compound  case  method  remark  result
a single Cu adatom on W(110) under 1.5% of biaxial tension  -  r2SCAN+rVV10  not checked against measurements  adatom migration barrier for hopping in the most favourable direction 0.338 eV
B-O bond breaking by aqueous HF etchant in a B(OH)F-OSi(OH)₃ cluster model of BSG (borosilicate glass)  3 further explicit waters, etchant at 1 mol/L, associative path  DLPNO-CCSD(T)/CBS//B3LYP-D4 plus ωB97M-V/SMD solvation  this method missed its lab check; the change with temperature is unreliable  log10 k (Eyring, per bond, k in s⁻¹, 80 °C, 1 M etchant) 4.9